First-principles data

Compound, Symmetry, Functional, Electronic density of states near the Fermi level (within about 0.4 eV) [states/eV per atom]
Sc3PS2, Immm, r2SCAN, 0.423
Au, Im-3m, PBEsol+D3, 0.276